Relaxed structures from a DFT study of Ti on Ni's site at the antiphase boundary on (110) in NiAl (Pm-3m)

They can include metastable forms and reference structures, such as a clean host or a free molecule. Learned potentials proposed many of the starting structures, and made any amorphous part.

A guest at one site (Al72Ni71Ti), relaxed in r2SCAN:
144
Lattice="0 8.1003 0 -8.5917 0 0 -1.4319 -2.842 24.3886" pbc="T T T"
Al -7.165 0.417 0.945
Al -4.3 0.416 0.945
Al -1.438 0.416 0.944
Ni -5.732 2.442 0.949
Ni -5.733 6.492 0.949
Ni -8.598 2.438 0.951
Ni -2.869 2.442 0.952
Al -7.165 4.465 0.951
Al -4.301 4.466 0.954
Al -1.437 4.465 0.951
Ni -8.597 6.491 0.951
Ni -2.869 6.49 0.951
Ni -8.597 0.404 2.962
Ni -5.733 0.4 2.962
Ni -2.87 0.402 2.963
Al -7.165 2.428 2.97
Al -4.302 2.429 2.97
Al -1.437 2.429 2.97
Ni -8.597 4.452 2.976
Ni -5.739 4.451 2.977
Ni -2.864 4.453 2.977
Al -7.167 6.479 2.968
Al -4.301 6.477 2.967
Al -1.435 6.479 2.968
Al -7.164 0.399 4.985
Al -4.302 0.398 4.982
Al -1.439 0.399 4.985
Ni -8.597 2.425 4.987
Ni -5.736 2.424 4.99
Ni -2.868 2.424 4.988
Al -7.17 4.449 5.004
Al -4.302 4.448 4.992
Al -1.433 4.449 5.003
Ni -8.598 6.477 4.987
Ni -5.739 6.471 4.979
Ni -2.865 6.471 4.979
Ni -8.598 0.396 6.995
Ni -5.73 0.399 7.002
Ni -2.875 0.398 7.001
Al -7.164 2.421 7.012
Al -4.302 2.417 7.011
Al -1.44 2.421 7.012
Ni -2.878 4.449 7.018
Ni -5.726 4.451 7.018
Al -7.172 6.461 7.011
Al -4.302 6.471 6.991
Al -1.431 6.46 7.011
Ni -8.598 4.44 7.054
Al -7.133 0.369 8.988
Al -1.472 0.37 8.985
Ni -5.723 2.392 9.045
Ni -2.883 2.393 9.044
Al -7.155 4.407 9.044
Al -4.302 4.41 9.044
Al -1.448 4.406 9.045
Ni -5.712 6.437 9.006
Ni -2.889 6.436 9.007
Al -4.302 0.365 9.051
Ni -8.597 2.372 9.056
Ni -8.599 6.452 9.093
Al -4.302 2.345 11.041
Al -7.159 2.468 11.046
Al -1.445 2.47 11.044
Al -7.039 6.296 11.019
Al -1.565 6.292 11.02
Al -4.302 6.454 11.025
Ni -5.785 0.356 11.074
Ni -2.817 0.355 11.071
Ni -8.595 4.443 11.06
Ni -5.669 4.377 11.082
Ni -2.935 4.377 11.083
Ti -8.601 0.226 11.231
Ni -7.184 -0.37 13.192
Ni -1.416 -0.373 13.193
Ni -4.3 -0.343 13.184
Al -5.768 1.653 13.238
Al -2.829 1.651 13.236
Ni -4.3 3.637 13.216
Ni -7.131 3.756 13.208
Ni -1.47 3.755 13.208
Al -8.595 5.736 13.22
Al -8.594 1.789 13.334
Al -5.693 5.711 13.258
Al -2.906 5.711 13.259
Al -8.596 -0.343 15.215
Al -5.723 -0.343 15.221
Al -2.875 -0.344 15.221
Ni -4.297 1.674 15.215
Al -8.595 3.729 15.223
Al -5.728 3.7 15.226
Al -2.871 3.701 15.226
Ni -7.146 5.737 15.239
Ni -4.301 5.728 15.246
Ni -1.452 5.737 15.24
Ni -7.15 1.691 15.266
Ni -1.45 1.691 15.265
Ni -7.163 -0.367 17.236
Ni -4.299 -0.369 17.243
Ni -1.435 -0.367 17.237
Al -8.595 1.669 17.261
Al -5.724 1.661 17.263
Al -2.875 1.661 17.264
Ni -7.157 3.697 17.252
Ni -4.299 3.68 17.256
Ni -1.441 3.697 17.252
Al -8.596 5.715 17.252
Al -5.729 5.714 17.263
Al -2.87 5.714 17.262
Al -8.595 -0.372 19.268
Al -5.732 -0.372 19.27
Al -2.867 -0.372 19.27
Ni -7.164 1.651 19.279
Ni -4.3 1.653 19.288
Ni -1.435 1.651 19.278
Al -8.596 3.676 19.275
Al -5.733 3.677 19.277
Al -2.867 3.676 19.276
Ni -7.166 5.699 19.275
Ni -4.299 5.703 19.283
Ni -1.434 5.699 19.275
Al -8.596 -2.406 21.295
Al -5.733 -2.404 21.295
Al -2.868 -2.403 21.296
Ni -7.167 -0.383 21.293
Ni -4.3 -0.376 21.294
Ni -1.434 -0.382 21.291
Al -8.597 1.645 21.298
Al -5.735 1.645 21.299
Al -2.865 1.645 21.299
Ni -7.166 3.671 21.301
Ni -4.3 3.672 21.294
Ni -1.435 3.672 21.3
Ni -7.164 -2.412 23.312
Ni -4.301 -2.415 23.312
Ni -1.436 -2.413 23.312
Al -8.597 -0.387 23.316
Al -5.732 -0.388 23.316
Al -2.868 -0.388 23.316
Ni -7.164 1.64 23.319
Ni -4.301 1.636 23.316
Ni -1.437 1.638 23.321
Al -8.597 3.661 23.318
Al -5.731 3.661 23.317
Al -2.869 3.661 23.318

A guest at one site (Al72Ni71Ti, net moment 1.6 μB), relaxed in r2SCAN:
144
Lattice="0 8.1003 0 -8.5917 0 0 -1.4319 -2.842 24.3886" pbc="T T T"
Al -7.165 0.423 0.944
Al -4.301 0.422 0.941
Al -1.437 0.422 0.944
Ni -8.597 2.448 0.927
Ni -5.735 2.45 0.927
Ni -2.868 2.45 0.929
Al -7.166 4.476 0.942
Al -4.302 4.477 0.939
Al -1.436 4.477 0.942
Ni -8.597 6.499 0.956
Ni -5.738 6.499 0.956
Ni -2.866 6.5 0.955
Al -7.165 2.453 2.947
Al -4.301 2.451 2.932
Al -1.436 2.453 2.947
Ni -8.597 0.431 2.963
Ni -5.735 0.424 2.962
Ni -2.868 0.424 2.961
Ni -8.597 4.477 2.962
Ni -5.734 4.478 2.956
Ni -2.868 4.478 2.956
Al -7.169 6.504 2.98
Al -4.301 6.504 2.971
Al -1.433 6.504 2.979
Ni -8.596 2.461 4.948
Ni -5.713 2.46 4.935
Ni -2.891 2.459 4.936
Al -7.166 0.428 4.986
Al -4.302 0.433 4.988
Al -1.437 0.428 4.986
Al -7.164 4.494 4.983
Al -4.302 4.49 4.978
Al -1.439 4.494 4.983
Ni -8.598 6.511 5.04
Ni -5.728 6.514 4.999
Ni -2.874 6.513 4.999
Al -7.084 2.476 6.9
Al -1.519 2.475 6.897
Ni -5.729 0.442 7.022
Ni -2.874 0.441 7.021
Al -4.302 2.461 6.998
Ni -5.707 4.508 7.009
Ni -2.898 4.509 7.009
Al -7.161 6.509 7.022
Al -4.302 6.523 7.019
Al -1.441 6.508 7.022
Ni -8.598 0.469 7.052
Ni -8.597 4.46 7.052
Ti -8.598 2.411 8.99
Ni -5.737 2.425 9.044
Ni -2.865 2.426 9.043
Al -7.091 0.311 9.086
Al -1.512 0.31 9.085
Al -4.301 0.409 9.07
Al -4.301 4.442 9.065
Al -7.1 4.531 9.066
Al -1.501 4.532 9.066
Ni -8.596 6.476 9.055
Ni -5.695 6.472 9.069
Ni -2.909 6.471 9.068
Al -4.301 2.42 11.048
Ni -8.598 0.425 11.058
Ni -5.705 0.375 11.11
Ni -2.893 0.375 11.109
Al -7.117 2.421 11.122
Al -1.485 2.422 11.121
Ni -8.594 4.415 11.054
Ni -5.721 4.45 11.095
Ni -2.88 4.451 11.095
Al -7.174 6.471 11.067
Al -4.301 6.464 11.067
Al -1.428 6.47 11.066
Ni -7.171 -0.382 13.215
Ni -4.302 -0.399 13.229
Ni -1.428 -0.383 13.215
Ni -7.154 3.667 13.231
Ni -4.299 3.663 13.215
Ni -1.447 3.666 13.231
Al -8.595 5.675 13.241
Al -8.596 1.634 13.263
Al -5.722 1.625 13.267
Al -2.877 1.624 13.267
Al -5.733 5.685 13.254
Al -2.866 5.686 13.253
Al -8.596 -0.394 15.22
Al -5.734 -0.395 15.224
Al -2.866 -0.395 15.223
Ni -7.162 1.632 15.243
Ni -4.3 1.632 15.242
Ni -1.438 1.632 15.243
Al -8.596 3.658 15.224
Al -5.73 3.658 15.227
Al -2.871 3.658 15.226
Ni -7.166 5.685 15.231
Ni -4.299 5.681 15.237
Ni -1.434 5.686 15.231
Ni -7.165 -0.425 17.243
Ni -4.298 -0.419 17.243
Ni -1.435 -0.425 17.243
Ni -7.164 3.626 17.246
Ni -4.3 3.631 17.248
Ni -1.435 3.626 17.245
Al -8.596 1.609 17.259
Al -5.732 1.61 17.261
Al -2.868 1.61 17.261
Al -8.595 5.658 17.256
Al -5.734 5.66 17.256
Al -2.867 5.66 17.255
Al -8.596 -0.409 19.267
Al -5.732 -0.408 19.266
Al -2.869 -0.407 19.267
Ni -7.166 1.615 19.279
Ni -4.3 1.619 19.279
Ni -1.435 1.615 19.277
Al -8.597 3.643 19.271
Al -5.734 3.642 19.27
Al -2.866 3.643 19.271
Ni -7.164 5.668 19.278
Ni -4.3 5.667 19.275
Ni -1.437 5.669 19.276
Al -8.597 -2.423 21.292
Al -5.732 -2.423 21.292
Al -2.868 -2.423 21.292
Ni -7.164 -0.394 21.285
Ni -4.302 -0.397 21.286
Ni -1.436 -0.394 21.285
Al -8.598 1.63 21.292
Al -5.733 1.628 21.292
Al -2.868 1.629 21.292
Ni -7.164 3.656 21.294
Ni -4.301 3.653 21.293
Ni -1.437 3.657 21.297
Ni -7.165 -2.421 23.31
Ni -4.3 -2.42 23.309
Ni -1.437 -2.42 23.312
Al -8.597 -0.396 23.303
Al -5.732 -0.396 23.304
Al -2.869 -0.396 23.303
Ni -7.165 1.629 23.307
Ni -4.301 1.63 23.31
Ni -1.437 1.626 23.31
Al -8.597 3.655 23.316
Al -5.733 3.655 23.318
Al -2.868 3.655 23.316

A guest at one site (Al72Ni71Ti, net moment 1.4 μB), relaxed in r2SCAN:
144
Lattice="0 8.1003 0 -8.5917 0 0 -1.4319 -2.842 24.3886" pbc="T T T"
Al -7.162 0.42 0.928
Al -4.3 0.42 0.92
Al -1.439 0.42 0.928
Ni -8.597 2.44 0.935
Ni -5.736 2.448 0.937
Ni -2.865 2.448 0.935
Al -4.301 4.472 0.941
Ni -8.597 6.499 0.937
Ni -5.736 6.494 0.937
Ni -2.865 6.494 0.937
Al -7.17 4.471 0.952
Al -1.431 4.471 0.952
Ni -8.596 0.421 2.931
Ni -5.72 0.421 2.937
Ni -2.881 0.42 2.939
Al -4.3 2.448 2.948
Al -7.168 2.453 2.958
Al -1.434 2.453 2.958
Ni -8.597 4.473 3.013
Ni -5.728 4.471 2.969
Ni -2.873 4.47 2.969
Al -7.167 6.491 2.96
Al -4.301 6.495 2.951
Al -1.434 6.49 2.96
Al -7.106 0.425 4.908
Al -1.495 0.425 4.91
Al -4.301 0.424 4.989
Ni -8.597 2.424 5.02
Ni -5.715 2.456 4.969
Ni -2.888 2.457 4.97
Al -7.159 4.476 4.994
Al -4.301 4.475 4.99
Al -1.442 4.476 4.994
Ni -8.597 6.528 5.025
Ni -5.714 6.492 4.974
Ni -2.887 6.493 4.974
Ni -5.745 0.432 7.038
Ni -2.86 0.432 7.038
Al -4.301 2.438 7.022
Al -7.097 2.542 7.018
Al -1.504 2.54 7.018
Ni -8.598 4.484 7.035
Ni -5.687 4.48 7.038
Ni -2.914 4.48 7.037
Al -7.092 6.412 7.027
Al -1.509 6.414 7.026
Al -4.301 6.513 7.025
Ti -8.593 0.425 7.058
Ni -8.596 2.393 9.035
Ni -8.597 6.509 9.038
Al -4.301 0.401 9.085
Ni -5.722 2.432 9.07
Ni -2.882 2.432 9.071
Al -4.3 4.446 9.082
Al -7.163 4.451 9.077
Al -1.439 4.452 9.077
Ni -5.712 6.465 9.08
Ni -2.89 6.466 9.079
Al -7.088 0.396 9.18
Al -1.514 0.396 9.176
Ni -8.597 0.398 11.113
Ni -5.714 0.387 11.127
Ni -2.888 0.387 11.126
Al -7.17 2.437 11.056
Al -4.301 2.425 11.062
Al -1.433 2.435 11.056
Ni -5.728 4.442 11.085
Ni -2.873 4.441 11.085
Ni -8.597 4.456 11.055
Al -7.165 6.465 11.059
Al -4.301 6.467 11.064
Al -1.437 6.465 11.059
Ni -7.166 -0.383 13.216
Ni -4.301 -0.381 13.22
Ni -1.437 -0.384 13.216
Ni -7.167 3.681 13.202
Ni -4.302 3.672 13.213
Ni -1.434 3.681 13.201
Al -8.597 5.69 13.245
Al -5.732 5.691 13.249
Al -2.869 5.691 13.248
Al -8.597 1.642 13.251
Al -5.734 1.645 13.256
Al -2.866 1.645 13.255
Al -8.597 -0.387 15.217
Al -5.733 -0.386 15.219
Al -2.868 -0.385 15.218
Ni -7.167 1.637 15.232
Ni -4.301 1.642 15.234
Ni -1.433 1.638 15.231
Al -8.596 3.663 15.213
Al -5.736 3.664 15.213
Al -2.866 3.664 15.212
Ni -7.165 5.687 15.229
Ni -4.3 5.691 15.229
Ni -1.437 5.688 15.229
Ni -7.165 -0.417 17.24
Ni -4.3 -0.411 17.24
Ni -1.435 -0.418 17.238
Ni -7.164 3.636 17.237
Ni -4.299 3.637 17.232
Ni -1.437 3.637 17.236
Al -8.596 5.665 17.249
Al -5.732 5.667 17.247
Al -2.869 5.668 17.25
Al -8.597 1.617 17.253
Al -5.734 1.618 17.252
Al -2.867 1.617 17.252
Al -8.597 -0.401 19.263
Al -5.732 -0.402 19.263
Al -2.868 -0.402 19.263
Ni -7.163 1.625 19.274
Ni -4.3 1.621 19.274
Ni -1.437 1.624 19.276
Al -8.597 3.648 19.262
Al -5.732 3.647 19.261
Al -2.868 3.647 19.262
Ni -7.163 5.675 19.267
Ni -4.302 5.672 19.268
Ni -1.437 5.675 19.267
Al -8.596 -2.42 21.28
Al -5.732 -2.421 21.282
Al -2.87 -2.421 21.28
Ni -7.164 -0.394 21.284
Ni -4.301 -0.393 21.287
Ni -1.438 -0.395 21.287
Al -8.597 1.63 21.289
Al -5.733 1.63 21.292
Al -2.868 1.63 21.289
Ni -7.165 3.656 21.284
Ni -4.301 3.655 21.284
Ni -1.437 3.659 21.287
Ni -7.165 -2.422 23.292
Ni -4.3 -2.421 23.293
Ni -1.437 -2.423 23.292
Al -8.597 -0.396 23.306
Al -5.733 -0.395 23.306
Al -2.868 -0.395 23.306
Ni -7.169 1.627 23.312
Ni -4.297 1.629 23.31
Ni -1.436 1.627 23.312
Al -8.596 3.652 23.307
Al -5.733 3.653 23.306
Al -2.869 3.652 23.306

A guest at one site (Al72Ni71Ti, net moment 1.5 μB), relaxed in r2SCAN:
144
Lattice="0 8.1003 0 -8.5917 0 0 -1.4319 -2.842 24.3886" pbc="T T T"
Al -7.1 0.415 0.845
Al -1.502 0.415 0.845
Al -4.301 0.416 0.933
Ni -5.717 2.449 0.933
Ni -2.887 2.45 0.933
Al -7.161 4.466 0.942
Al -4.301 4.466 0.936
Al -1.441 4.465 0.942
Ni -5.715 6.483 0.929
Ni -2.887 6.483 0.929
Ni -8.597 2.413 0.976
Ni -8.597 6.517 0.969
Ti -8.596 0.417 2.975
Ni -5.742 0.414 2.982
Ni -2.861 0.415 2.981
Al -4.301 2.43 2.98
Al -7.095 2.53 2.983
Al -1.507 2.529 2.981
Ni -8.597 4.465 2.98
Ni -5.688 4.466 2.981
Ni -2.914 4.466 2.979
Al -7.096 6.403 2.976
Al -1.506 6.403 2.975
Al -4.301 6.504 2.977
Al -4.301 0.424 5.029
Ni -8.597 2.424 4.983
Ni -5.714 2.457 5.027
Ni -2.889 2.457 5.027
Al -7.161 4.474 5.02
Al -4.301 4.476 5.026
Al -1.442 4.474 5.02
Ni -8.597 6.523 4.979
Ni -5.717 6.492 5.021
Ni -2.884 6.493 5.02
Al -7.105 0.426 5.115
Al -1.497 0.426 5.113
Al -7.166 2.46 7.047
Al -1.436 2.46 7.047
Ni -8.597 4.484 7.002
Ni -5.726 4.486 7.048
Ni -2.877 4.485 7.048
Al -7.166 6.496 7.044
Al -1.436 6.495 7.044
Ni -8.599 0.433 7.093
Ni -5.721 0.436 7.087
Ni -2.882 0.435 7.088
Al -4.301 2.455 7.055
Al -4.301 6.503 7.05
Al -7.164 0.405 9.095
Al -4.301 0.405 9.102
Al -1.439 0.405 9.095
Ni -8.597 2.426 9.071
Ni -5.736 2.431 9.073
Ni -2.865 2.431 9.073
Al -7.17 4.455 9.067
Al -4.301 4.455 9.078
Al -1.431 4.456 9.067
Ni -8.596 6.484 9.066
Ni -5.736 6.478 9.07
Ni -2.867 6.479 9.069
Al -7.167 6.477 11.048
Al -4.3 6.476 11.049
Al -1.435 6.477 11.047
Ni -8.596 0.397 11.098
Ni -5.732 0.395 11.097
Ni -2.868 0.396 11.098
Al -7.166 2.43 11.051
Al -4.301 2.43 11.051
Al -1.436 2.43 11.052
Ni -8.596 4.448 11.077
Ni -5.737 4.448 11.077
Ni -2.864 4.449 11.076
Ni -7.167 -0.379 13.206
Ni -4.301 -0.377 13.206
Ni -1.434 -0.379 13.205
Al -8.596 1.645 13.243
Al -5.732 1.643 13.242
Al -2.867 1.643 13.243
Ni -7.163 3.676 13.202
Ni -4.3 3.678 13.198
Ni -1.438 3.677 13.201
Al -8.596 5.692 13.236
Al -5.732 5.694 13.234
Al -2.868 5.694 13.235
Al -8.597 -0.382 15.207
Al -5.732 -0.383 15.206
Al -2.867 -0.383 15.206
Ni -7.163 1.644 15.224
Ni -4.299 1.64 15.224
Ni -1.436 1.644 15.226
Al -8.596 3.667 15.204
Al -5.732 3.666 15.204
Al -2.868 3.666 15.204
Ni -7.163 5.693 15.215
Ni -4.301 5.691 15.215
Ni -1.436 5.693 15.215
Ni -7.163 -0.414 17.227
Ni -4.299 -0.413 17.229
Ni -1.436 -0.416 17.23
Al -8.597 1.618 17.244
Al -5.733 1.618 17.246
Al -2.868 1.618 17.244
Ni -7.164 3.637 17.226
Ni -4.3 3.636 17.225
Ni -1.436 3.639 17.228
Al -8.596 5.668 17.233
Al -5.732 5.668 17.234
Al -2.869 5.668 17.233
Al -5.732 3.645 19.25
Ni -7.165 5.671 19.246
Ni -4.3 5.673 19.247
Ni -1.437 5.672 19.245
Al -8.597 -0.403 19.253
Al -5.733 -0.402 19.251
Al -2.868 -0.402 19.253
Ni -7.169 1.621 19.27
Ni -4.297 1.623 19.269
Ni -1.436 1.622 19.27
Al -8.597 3.645 19.251
Al -2.868 3.646 19.251
Al -8.595 -2.423 21.263
Al -5.733 -2.423 21.254
Al -2.87 -2.423 21.263
Ni -7.167 -0.394 21.272
Ni -4.298 -0.394 21.271
Ni -1.437 -0.4 21.274
Al -8.602 1.627 21.291
Al -5.733 1.627 21.28
Al -2.864 1.627 21.291
Ni -7.168 3.652 21.269
Ni -4.298 3.651 21.27
Ni -1.437 3.657 21.27
Ni -7.15 -2.426 23.264
Ni -4.316 -2.426 23.265
Ni -1.436 -2.426 23.262
Al -8.598 -0.394 23.297
Al -5.733 -0.399 23.291
Al -2.868 -0.394 23.298
Ni -7.159 1.625 23.306
Ni -4.306 1.624 23.305
Ni -1.437 1.623 23.349
Al -8.598 3.643 23.295
Al -5.733 3.648 23.289
Al -2.868 3.642 23.295

A guest at one site (Al72Ni71Ti, net moment 1.5 μB), relaxed in r2SCAN:
144
Lattice="0 8.1003 0 -8.5917 0 0 -1.4319 -2.842 24.3886" pbc="T T T"
Ti -8.597 2.438 0.949
Al -7.094 0.327 0.955
Al -1.508 0.326 0.955
Al -4.301 0.426 0.954
Ni -5.741 2.44 0.956
Ni -2.861 2.44 0.954
Al -4.301 4.454 0.953
Al -7.095 4.552 0.955
Al -1.506 4.552 0.954
Ni -8.597 6.49 0.955
Ni -5.688 6.49 0.959
Ni -2.914 6.49 0.957
Ni -8.597 0.44 2.962
Ni -5.714 0.405 3.007
Ni -2.886 0.405 3.007
Al -4.3 2.439 2.999
Ni -8.597 4.436 2.962
Ni -5.715 4.47 3.005
Ni -2.887 4.47 3.005
Al -7.161 6.489 2.991
Al -4.3 6.489 2.997
Al -1.441 6.489 2.99
Al -7.103 2.44 3.084
Al -1.499 2.44 3.083
Al -7.167 0.414 5.028
Al -4.301 0.42 5.036
Al -1.435 0.414 5.029
Ni -5.718 2.446 5.046
Ni -2.883 2.445 5.047
Al -7.166 4.478 5.028
Al -4.3 4.473 5.036
Al -1.436 4.478 5.028
Ni -8.597 6.495 4.967
Ni -5.727 6.497 5.01
Ni -2.874 6.496 5.01
Ni -8.597 2.447 5.051
Al -7.17 6.502 7.028
Al -4.301 6.502 7.038
Al -1.431 6.502 7.028
Ni -8.597 0.437 7.057
Ni -5.737 0.431 7.06
Ni -2.866 0.431 7.058
Al -7.163 2.452 7.052
Al -4.301 2.452 7.061
Al -1.439 2.452 7.052
Ni -8.597 4.48 7.057
Ni -5.737 4.486 7.058
Ni -2.866 4.486 7.058
Al -7.166 0.405 9.076
Al -4.301 0.406 9.077
Al -1.436 0.406 9.077
Ni -8.597 2.432 9.073
Ni -5.735 2.431 9.072
Ni -2.867 2.431 9.074
Al -7.166 4.458 9.077
Al -4.3 4.457 9.078
Al -1.436 4.458 9.077
Ni -8.598 6.482 9.054
Ni -5.737 6.481 9.056
Ni -2.865 6.482 9.055
Al -7.165 2.431 11.049
Al -4.302 2.431 11.048
Al -1.437 2.431 11.05
Al -7.166 6.48 11.041
Al -4.301 6.48 11.038
Al -1.436 6.481 11.041
Ni -8.596 0.403 11.078
Ni -5.733 0.399 11.077
Ni -2.869 0.4 11.079
Ni -8.597 4.448 11.08
Ni -5.732 4.45 11.08
Ni -2.867 4.449 11.081
Ni -7.166 -0.373 13.192
Ni -4.301 -0.375 13.193
Ni -1.435 -0.373 13.192
Al -8.596 1.647 13.235
Al -5.731 1.645 13.234
Al -2.869 1.646 13.235
Ni -7.163 3.677 13.2
Ni -4.301 3.676 13.201
Ni -1.437 3.675 13.203
Al -8.596 5.693 13.231
Al -5.732 5.695 13.231
Al -2.868 5.694 13.231
Al -8.596 -0.383 15.192
Al -5.732 -0.384 15.193
Al -2.868 -0.383 15.192
Ni -7.163 1.642 15.214
Ni -4.3 1.642 15.216
Ni -1.437 1.64 15.217
Al -8.597 3.667 15.203
Al -5.733 3.667 15.206
Al -2.868 3.667 15.203
Ni -7.164 5.692 15.213
Ni -4.3 5.693 15.213
Ni -1.436 5.695 15.214
Ni -7.165 -0.413 17.207
Ni -4.299 -0.413 17.208
Ni -1.436 -0.413 17.207
Al -8.597 1.62 17.235
Al -5.733 1.62 17.234
Al -2.868 1.62 17.235
Ni -7.169 3.637 17.23
Ni -4.296 3.638 17.229
Ni -1.436 3.637 17.232
Al -8.597 5.667 17.234
Al -5.733 5.667 17.233
Al -2.868 5.667 17.234
Al -8.594 -0.403 19.234
Al -5.733 -0.404 19.225
Al -2.871 -0.403 19.234
Ni -7.167 1.624 19.252
Ni -4.298 1.624 19.251
Ni -1.437 1.619 19.253
Al -8.601 3.647 19.261
Al -5.733 3.648 19.251
Al -2.864 3.647 19.261
Ni -7.168 5.67 19.251
Ni -4.298 5.67 19.251
Ni -1.437 5.676 19.252
Ni -7.15 -0.395 21.24
Ni -4.316 -0.395 21.241
Ni -1.436 -0.396 21.238
Al -8.598 -2.429 21.271
Al -5.733 -2.424 21.265
Al -2.868 -2.43 21.271
Al -8.598 1.634 21.271
Al -5.733 1.63 21.265
Al -2.868 1.634 21.272
Ni -7.16 3.655 21.282
Ni -4.305 3.654 21.282
Ni -1.437 3.655 21.324
Al -8.531 -0.399 23.209
Al -2.935 -0.399 23.207
Ni -7.148 -2.432 23.29
Ni -4.317 -2.432 23.29
Ni -1.437 -2.398 23.332
Al -5.733 -0.4 23.296
Ni -7.147 1.632 23.289
Ni -4.32 1.634 23.289
Ni -1.437 1.597 23.334
Al -8.592 3.65 23.306
Al -5.733 3.651 23.301
Al -2.874 3.65 23.306
